{"compound": "α-cristobalite SiO2(101) with 4.9 single silanols per nm²", "system": "band of the rock of CH3 bonded to C (mixed with the skeletal bend at N bonded to two C and Hf; Hf-N stretch of N bonded to two C and Hf; the 6th highest in wavenumber of 7 such; one mode per cell) at the reacting site after the step O-H* + Hf(NEt2)4 → O-Hf(NEt2)3* + HNEt2, 1.6 nm² cell", "method": "r²SCAN+rVV10", "remark": "not checked against measurements; the product may have lower forms", "infrared band strength per cell for out-of-plane polarisation [km/mol]": 1.3}